When the (110) surface of Au5CuBi4 (I4) (6.1 Å film) is calculated with GGA-PBEsol (remark: doubtful), the E_vac − EF is 4.10 eV.

We ran r²SCAN+SOC on a neutral Pd vacancy (site 2 of 2) in Pd6InSb (P4/mmm) (32-atom cell, from the pure elements) (remark: doubtful: it includes the strain energy of another functional's geometry) and found that its formation enthalpy is 1.14 eV.

We ran PET-OMat-S (machine-learned potential) on MnRhPtAl (F-43m, cubic) and found that its average volume per atom is 14.3 Å^3/atom.

When Sr₂AgAuO₄ (C2/m, monoclinic) is calculated with LDA, the theoretical maximum gap around the Fermi energy is 1.413 eV and the theoretical HOMO-LUMO gap is 1.413 eV.